DFT results

formula	system	theory	remark	result
amorphous WO3 with 4.1 OH/nm² (model of the native oxide on W)	reaction O-H* + Mo(cht)(CO)3 → O-Mo(CO)3(cht·H)* (Mo(cht)(CO)3 = tricarbonyl(cycloheptatriene)molybdenum), 1.46 nm² periodic slab, gas held at 10 Pa	transition-state theory on r2SCAN+rVV10	this method missed its lab check on sticking probabilities; a lower path may exist; one patch of a glass that a learned potential made; the product can fall back, so it assumes a further step that takes 1 s	log10 of the net rate per site in s⁻¹ at 150 °C, ignoring competing reactions -2.1; log10 of the net rate per site in s⁻¹ at 250 °C, ignoring competing reactions -4.4; log10 of the net rate per site in s⁻¹ at 350 °C, ignoring competing reactions -6.2; log10 of the net rate per site in s⁻¹ at 450 °C, ignoring competing reactions -7.5
amorphous HfO2 film surface with an areal OH density of 6.7/nm²	reaction O-H* + InMe3 → O-InMe2* + CH4 (InMe3 = trimethylindium) at a full inhibitor layer of aniline (bound by aniline + OH* → C6H6N* + H2O; 4.2 per nm²), 1.19 nm² periodic slab, gas held at 10 Pa	transition-state theory on r2SCAN+rVV10	not checked against measurements; one patch of a glass that a learned potential made; with estimated vibrations	log10 of the net rate per site in s⁻¹ at 150 °C, ignoring competing reactions -11.6; log10 of the net rate per site in s⁻¹ at 250 °C, ignoring competing reactions -10.0; log10 of the net rate per site in s⁻¹ at 350 °C, ignoring competing reactions -8.9
amorphous Al2O3 with 7.2 OH per nm², carrying the product of O-H* + MoOF4 → O-MoOF3* + HF	reaction MoOF3* + H2 → MoHF3(OH)*, 1.11 nm² cell, gas at 10 Pa	transition-state theory on HSE06-D3(BJ)//r2SCAN+rVV10	not checked against measurements; a lower path may exist; one patch of a glass that a learned potential made; the product can fall back, so it assumes a further step that takes 1 s; the slab has a lower form; with estimated vibrations	log10 of the net rate per site in s⁻¹ at 150 °C, ignoring competing reactions -23.6; log10 of the net rate per site in s⁻¹ at 250 °C, ignoring competing reactions -21.1; log10 of the net rate per site in s⁻¹ at 350 °C, ignoring competing reactions -19.6; log10 of the net rate per site in s⁻¹ at 450 °C, ignoring competing reactions -18.5
pristine Cu(100)	reaction Hf(NMe2)4 → C8H23HfN4* + H* (by C-H scission; Hf(NMe2)4 = tetrakis(dimethylamido)hafnium) at a full inhibitor layer of butanethiol (bound by BuSH → C4H9S* + ½ H2; 5.9 per nm²), less one molecule per cell,, 1.01 nm² periodic slab, gas held at 10 Pa	transition-state theory on optB88-vdW//r2SCAN+rVV10	not checked against measurements; a higher saddle may lie on the way; a product has no bond to the surface, and might desorb; the reference layer relaxed to a lower form; with estimated vibrations	log10 of the net rate per site in s⁻¹ at 150 °C, ignoring competing reactions -27.0; log10 of the net rate per site in s⁻¹ at 250 °C, ignoring competing reactions -22.9; log10 of the net rate per site in s⁻¹ at 350 °C, ignoring competing reactions -20.0
bare TiN(100)	reaction Ru(EtCp)2 → C14H17Ru* + H* (by C-H scission, on the surface's metal atoms; Ru(EtCp)2 = bis(ethylcyclopentadienyl)ruthenium) at a full inhibitor layer of pentanenitrile (bound by BuCN → C5H8N* + ½ H2; 2.8 per nm²), less one molecule per cell,, 1.78 nm² cell, gas at 10 Pa	transition-state theory on rev-vdW-DF2//r2SCAN+rVV10	not checked against measurements; assumes that the H is carried off; its electronic state is in doubt; no saddle was found; other bonds change too; the products lie above the transition state; with estimated vibrations	log10 of the net rate per site in s⁻¹ at 150 °C, ignoring competing reactions -4.2; log10 of the net rate per site in s⁻¹ at 250 °C, ignoring competing reactions -3.4; log10 of the net rate per site in s⁻¹ at 350 °C, ignoring competing reactions -3.0
methylated amorphous SiO2 with 2.8 Si-CH3/nm² and 1.4 OH/nm² (model of SiOCH)	reaction C3H9Si* + HNMe2 → C5H15NSi + H* (HNMe2 = dimethylamine) at a full inhibitor layer of (dimethylamino)trimethylsilane (bound by SiMe3(NMe2) + H* → SiC3H9* + C2H7N; 0.7 per nm²), 1.45 nm² periodic slab, gas held at 10 Pa	transition-state theory on ωB97M-V//r2SCAN+rVV10	r2SCAN+rVV10 missed its lab check on layers' densities and losses; a higher saddle may lie on the way; one patch of a glass that a learned potential made; the slab may have a lower form	log10 of the net rate per site in s⁻¹ at 150 °C, ignoring competing reactions -10.5; log10 of the net rate per site in s⁻¹ at 250 °C, ignoring competing reactions -8.7; log10 of the net rate per site in s⁻¹ at 350 °C, ignoring competing reactions -7.4; log10 of the net rate per site in s⁻¹ at 450 °C, ignoring competing reactions -6.5
model Ru native oxide: disordered RuO2 overlayer on Ru(0001), 3.8 OH per nm²	reaction C5H7O2* + H* → Hacac at a full inhibitor layer of acetylacetone (enol) (bound by Hacac + OH* → C5H7O2* + H2O; 2.5 per nm²), 1.57 nm² periodic slab model	transition-state theory on rev-vdW-DF2//r2SCAN+rVV10	r2SCAN+rVV10 missed its lab check on layers' densities and losses; a higher saddle may lie on the way; a structure isn't fully relaxed; its electronic state is in doubt; one patch of a glass that a learned potential made; other bonds change too; the loss may only thin the layer	log10 of the net rate per site in s⁻¹ at 150 °C, ignoring competing reactions -11.9; log10 of the net rate per site in s⁻¹ at 250 °C, ignoring competing reactions -6.9; log10 of the net rate per site in s⁻¹ at 350 °C, ignoring competing reactions -3.5; log10 of the net rate per site in s⁻¹ at 450 °C, ignoring competing reactions -1.0
4H-SiC(0001) with 1 ML of H (one atop each surface Si)	reaction Si-H* + Ru(PhEt)(Et-chd) → Si-Ru(Et-chd)(PhEt·H)* (Ru(PhEt)(Et-chd) = (1-ethyl-1,4-cyclohexadiene)(ethylbenzene)ruthenium), 0.98 nm² periodic slab, gas held at 10 Pa	transition-state theory on optB88-vdW//r2SCAN+rVV10	r2SCAN+rVV10 missed its lab check on sticking probabilities; a higher saddle may lie on the way; a lower path may exist; crowded by its periodic images; on the hexagonally stacked one of this polytype's two terraces; the product can fall back, so it assumes a further step that takes 1 s; with estimated vibrations	log10 of the net rate per site in s⁻¹ at 150 °C, ignoring competing reactions -31.1; log10 of the net rate per site in s⁻¹ at 250 °C, ignoring competing reactions -27.7; log10 of the net rate per site in s⁻¹ at 350 °C, ignoring competing reactions -25.4; log10 of the net rate per site in s⁻¹ at 450 °C, ignoring competing reactions -23.7
pristine Pt(111)	reaction Hf(OiPr)4 → Hf(OiPr)3* + OiPr* (Hf(OiPr)4 = tetraisopropoxohafnium), 1.67 nm² periodic slab, gas held at 10 Pa	transition-state theory on rev-vdW-DF2//r2SCAN+rVV10	this method missed its lab check on sticking probabilities; its electronic state is in doubt; the product can fall back, so it assumes a further step that takes 1 s; the saddle may be that of another motion; with estimated vibrations	log10 of the net rate per site in s⁻¹ at 150 °C, ignoring competing reactions -4.4; log10 of the net rate per site in s⁻¹ at 250 °C, ignoring competing reactions -3.2; log10 of the net rate per site in s⁻¹ at 350 °C, ignoring competing reactions -2.4; log10 of the net rate per site in s⁻¹ at 450 °C, ignoring competing reactions -3.4
bare Ru(0001)	reaction Hf(NMe2)4 → C8H23HfN4* + H* (by C-H scission; Hf(NMe2)4 = tetrakis(dimethylamido)hafnium) at a full inhibitor layer of 1,2-ethanedithiol (bound by ethanedithiol → C2H5S2* + ½ H2; 3.2 per nm²), less one molecule per cell,, 1.57 nm² cell, gas at 10 Pa	transition-state theory on optB88-vdW//r2SCAN+rVV10	not checked against measurements; assumes that the H is carried off; with estimated vibrations	log10 of the net rate per site in s⁻¹ at 150 °C, ignoring competing reactions -1.7; log10 of the net rate per site in s⁻¹ at 250 °C, ignoring competing reactions -2.6; log10 of the net rate per site in s⁻¹ at 350 °C, ignoring competing reactions -3.2
pristine Co(0001)	reaction CoCp(CO)2 → Co(CO)2* + C5H5* (CoCp(CO)2 = dicarbonyl(cyclopentadienyl)cobalt) at a full inhibitor layer of butanethiol (bound by BuSH → C4H9S* + ½ H2; 6.1 per nm²), 1.47 nm² periodic slab, gas held at 10 Pa	transition-state theory on r2SCAN+rVV10	not checked against measurements; from a constrained structure, not a true saddle; the final products' energy is unknown; the inhibitors move aside, over an unknown barrier; the top may be a constrained point on the way into the layer; with estimated vibrations	log10 of the net rate per site in s⁻¹ at 150 °C, ignoring competing reactions -41.1; log10 of the net rate per site in s⁻¹ at 250 °C, ignoring competing reactions -33.5; log10 of the net rate per site in s⁻¹ at 350 °C, ignoring competing reactions -28.3
dimerized (100) face of Si0.5Ge0.5 (2×1 reconstruction, every dimer atom singly H-terminated)	reaction Si-H* + SiCl4 → Si-Cl* + SiHCl3, 1.22 nm² periodic slab, gas held at 10 Pa	transition-state theory on optB88-vdW//r2SCAN+rVV10	r2SCAN+rVV10 missed its lab check on sticking probabilities; one random arrangement of the alloy; with estimated vibrations	log10 of the net rate per site in s⁻¹ at 150 °C, ignoring competing reactions -13.3; log10 of the net rate per site in s⁻¹ at 250 °C, ignoring competing reactions -10.7; log10 of the net rate per site in s⁻¹ at 350 °C, ignoring competing reactions -8.9; log10 of the net rate per site in s⁻¹ at 450 °C, ignoring competing reactions -7.6